Calculations on thermal ALD cycle [RhCl(CO)₂]2/purge/HI/purge/H₂/purge for Rh growth on Rh(111) (doses: 10 Pa for 2 s then 100 Pa for 10 s then 100 Pa for 10 s, with 5 s purges) with a mean-field microkinetic model on rev-vdW-DF2 (worse than guessing on published processes) (remark: this model missed its lab check; the model has no sink for the precursor's carbon, so any that stays limits growth; by-products leave only because the model's crowding weakens their binding; unlimited, CVD-like growth from an endless supply of gas) yield a net Rh gain per ALD cycle at a substrate temperature of 300 °C of 10 atoms/nm² and a net Rh gain per ALD cycle at a substrate temperature of 400 °C of 230 atoms/nm².